crystal, system, functional, remark, shortest bond length between an Cl atom of the adsorbate and an La atom of the surface [Å], "largest Si-Cl bond length change, adsorbed minus free molecule [Å]", "largest Si-C bond length change, adsorbed minus free molecule [Å]"
SiMe3Cl adsorbed on bare hexagonal La2O3(0001), "coverage 0.83 per nm², intact", r2SCAN+rVV10, "at best metastable, as a reacted form is lower in r2SCAN+rVV10", 3.22, 0.026, 0.010